Computed values

Compound & System & Method & Remark & Arrhenius activation energy of molecular desorption (250 °C) [eV] & Log10 of the rate constant of molecular desorption in s⁻¹ (150 °C) & Log10 of the rate constant of molecular desorption in s⁻¹ (250 °C) & Log10 of the rate constant of molecular desorption in s⁻¹ (350 °C) & Log10 of the rate constant of molecular desorption in s⁻¹ (450 °C) \\
\hline
amorphous SiO$_{2}$ surface bearing 4.1 OH groups per nm² & dicarbonyl(cyclopentadienyl)(ethyl)ruthenium adsorbed, A = 1.45 nm² per cell & transition-state theory on optB88-vdW//r²SCAN+rVV10 & not checked against measurements; one patch of a glass that a learned potential made; the slab has a lower form & 1.20 & 4.9 & 7.6 & 9.5 & 10.8 \\